At the r2SCAN+rVV10 level, NO2SrTa (P4/mmm, No. 123) shows a modulus of elasticity in shear of 138 GPa and an elastic modulus of 342 GPa.
At the r2SCAN level, V2IrB2 (Pnnm) shows a modulus of elasticity in shear of 155 GPa and an elastic modulus of 397 GPa.
According to r2SCAN, O9P3Sc (P-1, No. 2) has a modulus of elasticity in shear of 27 GPa and an elastic modulus of 57 GPa.
According to r2SCAN+rVV10, 12R-CrCs2F6Na has a modulus of elasticity in shear of 22 GPa and an elastic modulus of 57 GPa.
According to r2SCAN, AuCs4K2 (I4/mmm, No. 139) has a modulus of elasticity in shear of 1 GPa and an elastic modulus of 3 GPa.
According to r2SCAN, Lu7Y8VO16(O2)8 (Cm) has a modulus of elasticity in shear of 69 GPa and an elastic modulus of 182 GPa.
At the r2SCAN+rVV10 level, CaCl6Cs4 (R-3c, No. 167) shows a modulus of elasticity in shear of 9 GPa and an elastic modulus of 24 GPa.
At the r2SCAN level, Li4O5W (I4, No. 79) shows a modulus of elasticity in shear of 63 GPa and an elastic modulus of 148 GPa.
According to r2SCAN, LuVO4 (Cmcm) has a modulus of elasticity in shear of 42 GPa and an elastic modulus of 108 GPa.
At the r2SCAN level, YNb3O9 (C2/c) shows a modulus of elasticity in shear of 12 GPa and an elastic modulus of 29 GPa.
According to r2SCAN, Au3LaY (Cmcm, No. 63) has a modulus of elasticity in shear of 19 GPa and an elastic modulus of 53 GPa.
At the r2SCAN+rVV10 level, La2Ge5 (Cmmm) shows a modulus of elasticity in shear of 32 GPa and an elastic modulus of 83 GPa.
At the r2SCAN+rVV10 level, Ge2Te3 (P-1, No. 2) shows a modulus of elasticity in shear of 7 GPa and an elastic modulus of 17 GPa.
According to r2SCAN, F3Ge (Fm-3m, No. 225) has a modulus of elasticity in shear of 19 GPa and an elastic modulus of 53 GPa.
According to r2SCAN+rVV10, tetradymite-type Hf2PTe2 (R-3m, No. 166) has a modulus of elasticity in shear of 30 GPa and an elastic modulus of 74 GPa.
According to r2SCAN, orthorhombic O12Sc2W3 has a modulus of elasticity in shear of 25 GPa and an elastic modulus of 61 GPa.
At the r2SCAN level, CaMg3O12Si4 (C2, No. 5) shows a modulus of elasticity in shear of 66 GPa and an elastic modulus of 163 GPa.
At the r2SCAN level, Lu3Co2Al3 (Cmcm) shows a modulus of elasticity in shear of 42 GPa and an elastic modulus of 108 GPa.
At the r2SCAN level, Ge4Ir3 (C2/m, No. 12) shows a modulus of elasticity in shear of 53 GPa and an elastic modulus of 143 GPa.
According to r2SCAN, Ca2RhZn (P21/m) has a modulus of elasticity in shear of 23 GPa and an elastic modulus of 59 GPa.
According to PBEsol, Cd3HgSe4 (P-4m2, No. 115) has a modulus of elasticity in shear of 15 GPa and an elastic modulus of 41 GPa.
At the r2SCAN+rVV10 level, NiRe3 (P6_3/mmc, No. 194) shows a modulus of elasticity in shear of 194 GPa and an elastic modulus of 495 GPa.
At the r2SCAN level, DyCrO3 (Pnma) shows a modulus of elasticity in shear of 107 GPa and an elastic modulus of 274 GPa.
According to r2SCAN+rVV10, CdOSc3 (Pm-3m, No. 221) has a modulus of elasticity in shear of 80 GPa and an elastic modulus of 193 GPa.
At the r2SCAN level, HfPtZn2 (Cmcm, No. 63) shows a modulus of elasticity in shear of 54 GPa and an elastic modulus of 143 GPa.
At the r2SCAN+rVV10 level, Cd3STe2 (Cc, No. 9) shows a modulus of elasticity in shear of 14 GPa and an elastic modulus of 39 GPa.
According to r2SCAN+rVV10, CaMg4Zn2 (P42/mnm) has a modulus of elasticity in shear of 21 GPa and an elastic modulus of 54 GPa.
At the r2SCAN level, Ag2LiMg2 (Cmcm, No. 63) shows a modulus of elasticity in shear of 25 GPa and an elastic modulus of 65 GPa.
At the r2SCAN level, Ca7O32ReSn16 (Cm, No. 8) shows a modulus of elasticity in shear of 37 GPa and an elastic modulus of 96 GPa.
At the r2SCAN level, BaSr2V2O8 (R-3m) shows a modulus of elasticity in shear of 40 GPa and an elastic modulus of 103 GPa.
According to r2SCAN, Hf2GeAs3 (P-4m2) has a modulus of elasticity in shear of 56 GPa and an elastic modulus of 144 GPa.
According to r2SCAN, C5TaTi4 (I4/m, No. 87) has a modulus of elasticity in shear of 212 GPa and an elastic modulus of 507 GPa.